Compound  Space group  System  Method  Remark  Result
monoclinic hafnium(IV) oxide  #14  complex of Hf-site W and Hf-site Sn, spin-1 center in the 0 charge state, symmetry close to C1  PBEsol on HSE06 geometries  -  integrated spin density summed over all Hf sites 0.11 electrons; integrated spin density summed over all O sites 0.51 electrons; integrated spin density summed over all Sn sites 0.03 electrons; integrated spin density summed over all W sites 1.35 electrons
tetragonal hafnium(IV) silicate  #141  complex of a Hf-site vacancy and Si-site P, q = 0, S = 1/2, approximately C1 symmetry  PBEsol on HSE06 geometries  this charge is never the stable one  integrated spin density summed over all Hf sites -0.01 electrons; integrated spin density summed over all O sites 1.02 electrons; integrated spin density summed over all P sites 0.00 electrons; integrated spin density summed over all Si sites -0.01 electrons
hexagonal La2O3  P-3m1  Hf on La's site next to a vacancy of La, charge -1, spin 1/2, about C1 symmetry  PBEsol on HSE06 geometries  this charge is never the stable one; not fully relaxed  integrated spin density summed over all Hf sites 0.00 electrons; integrated spin density summed over all La sites 0.00 electrons; integrated spin density summed over all O sites 1.00 electrons